Computed values

ZrSi3O8 [P2/m] by DFT-PBE => Debye temperature derived from elastic moduli 911.2 K
CuAs2 [Pnnm, #58] by DFT-PBE => enthalpy of formation 0.08 eV atom⁻¹
LaKO2 [P63/mmc], at 1.5 GPa by DFT-PBEsol => unit cell dimension a 3.718 angstrom, c-axis length 14.21 angstrom, mass per unit volume 4.098 g/cc, mean nearest-neighbor separation 2.424 angstrom, minimum distance from La to its nearest neighbors 2.426 angstrom, longest La–X distance (X = first-shell neighbor) 2.426 angstrom [lab value: LaKO2 (α-NaFeO2 type, R-3m) at ambient pressure: density 4.68 g/cm³ (powder, directly measured, not X-ray density)]
Y3Ni13B2 [P6/mmm, #191], under biaxial strain of +0.5% in the (0001) plane by DFT-PBEsol => DOS within ~0.4 eV of E_F 0.785 states/eV per atom, spin polarisation in the vicinity of the Fermi level -12.14 %, maximum site-projected spin moment 0.203 μB, energy relative to the unstrained structure 0.547 meV atom⁻¹, mean in-plane stress (negative in compression) 1.506 GPa
monoclinic ZrO2 [P21/c], +2% uniaxial strain along [001], other dimensions held by DFT (LDA) => energy relative to the unstrained structure 3.035 meV atom⁻¹, uniaxial stress (+ tensile, − compressive) 5.064 GPa
La2MnAlO6 [P4/mmm], at 16 GPa by SCAN => net magnetization 0.33 μ_B/atom
Na2YBiSb [P4/nmm, #129] by DFT-PBEsol => mass per unit volume 5.408 g/cc, mean nearest-neighbor separation 2.957 angstrom, unit cell dimension a 4.776 angstrom, c-axis length 12.54 angstrom, avg. NN distance at the Y site (12 neighbors) 3.576 angstrom
Ag3TaSb2O9 [P-3m1, #164] by DFT (LDA) => mass per unit volume 8.354 g/cc, mean nearest-neighbor separation 2.107 angstrom, unit cell dimension a 5.510 angstrom, c-axis length 6.745 angstrom, avg. NN distance at the Ag site (12 neighbors) 2.754 angstrom